{"formula": "unsupported 6-cation-layer Hf0.5Zr0.5O2 (101) slab cleaved from the tetragonal P42/nmc phase", "case": "pristine surface, alternating planes of hafnium and zirconium, indexed using lattice parameters 3.6, 3.6 and 5.2 Å", "xc": "r2SCAN+rVV10", "remark": "the same calculation in HSE06 missed its lab check; the k-mesh can miss a band edge", "mean bulk-based ionization potential (IP) of the top and bottom surfaces [eV]": 7.62}
{"formula": "solid Ta2(OiPr)8(OMe)2", "case": "molecular solid, space group: P-1, formula units per primitive cell: 1", "xc": "rev-vdW-DF2", "mean distance between bonded tantalum and oxygen atoms [Å]": 2.000, "mean bridged Ta-Ta distance [Å]": 3.499, "nearest C–H distance between neighboring molecules [Å]": 2.82, "shortest H···H contact between neighboring molecules [Å]": 2.25, "shortest C···C contact between neighboring molecules [Å]": 3.74}
{"formula": "pristine Rh(111)", "case": "Al atom (in AlCl2; bonded to 2 Cl, and to 3 Rh of the surface) of reacted AlCl3 (split into AlCl2 (on Rh) and Cl (on Rh)), adsorbate coverage of 1.01 per nm²", "xc": "r2SCAN on r2SCAN+rVV10 geometries", "remark": "other products may be lower", "ground-state q_Bader(Al) [e]": 2.15, "Bader atomic charge q(Al) in the core-hole final state, hole charge counted [e]": 1.55, "screening electrons gained by the adsorbate with the core hole (Bader count, which overstates charge transfer)": 1.41}
{"formula": "the gas-phase reaction HN(CH3)2 + SiF(OSiH3)3 → HF + Si(OSiH3)3(N(CH3)2)", "case": "second reactant: a molecular model of a fluoride; surface modeled: silica", "xc": "PW6B95-D3(BJ)//ωB97X-D3(BJ)", "remark": "not checked against measurements", "heat of reaction ΔH at 298 K [kJ mol⁻¹]": 80.5}